{"compound": "PtCo₃Ga₄", "space_group": "R3", "system": "cell parameters taken from PtPd₃Ga₄", "method": "r2SCAN", "net magnetic moment μ [Bohr magnetons per atom]": 0.45}
{"compound": "strontium nickel tungstate", "space_group": "I4/m", "system": "uniaxial strain ∥ [001]: +2%", "method": "PBEsol", "net magnetic moment μ [Bohr magnetons per atom]": 0.20}
{"compound": "MnCo₄Fe₄", "space_group": "I4/mmm", "method": "HSE06", "net magnetic moment μ [Bohr magnetons per atom]": 2.70}
{"compound": "Li2ReBr6", "space_group": "P-31m", "method": "HSE06", "remark": "not the ground state", "net magnetic moment μ [Bohr magnetons per atom]": 0.33}
{"compound": "K₂BaIrO₄", "space_group": "I4̄m2", "system": "(001) in-plane biaxial strain of +2%", "method": "PBEsol", "net magnetic moment μ [Bohr magnetons per atom]": 0.00}
{"compound": "CrIrPd₆", "space_group": "P4/mmm", "method": "LDA", "net magnetic moment μ [Bohr magnetons per atom]": 0.25}
{"compound": "Fe₂Pt₇", "space_group": "P3̄1m", "system": "uniaxial strain ∥ [0001]: +0.5%", "method": "PBEsol", "net magnetic moment μ [Bohr magnetons per atom]": 0.93}
{"compound": "bcc elemental rhodium", "method": "r2SCAN", "remark": "doubtful", "net magnetic moment μ [Bohr magnetons per atom]": 0.76}
{"compound": "DyCsSe₂", "space_group": "R3̄m", "system": "cell parameters taken from DyTlSe₂", "method": "HSE06", "net magnetic moment μ [Bohr magnetons per atom]": 1.25}
{"compound": "Ta₈NiC₄S₈", "space_group": "R3̄m", "system": "(0001) in-plane biaxial strain of +0.5%", "method": "PBEsol", "net magnetic moment μ [Bohr magnetons per atom]": 0.04}
{"compound": "Ru₂Pt₄CoCu", "space_group": "C222", "method": "PBEsol", "remark": "doubtful", "net magnetic moment μ [Bohr magnetons per atom]": 0.22}
{"compound": "Cr8Co", "space_group": "I4/mmm", "method": "r2SCAN", "net magnetic moment μ [Bohr magnetons per atom]": 0.36}